bare Ru(0001), reaction SiMe3(NMe2) → C5H14NSi* + H* (by C-H scission; SiMe3(NMe2) = (dimethylamino)trimethylsilane), 1.01 nm² cell by r²SCAN+rVV10 → dTS(C–H) of the bond cleaved in the reaction 1.45 angstrom, lower bound for the imaginary normal-mode frequency of the first-order saddle point 879 cm^-1, ZPE contribution to the energy of the transition state measured from the separated reactants -0.15 eV